Q: What does MACE-MPA-0 (machine-learned potential) give for AlIn3N3Sb [R3m] (remark: without LO-TO splitting)?
A: The highest zone-center phonon is 539 cm⁻¹.

Q: What does r²SCAN+D3(BJ) give for F2O6P2Zr [P-3m1] (ε_biax = +3% in the (0001) plane, all other strains zero) (remark: without LO-TO splitting)?
A: The highest zone-center phonon is 1114 cm⁻¹.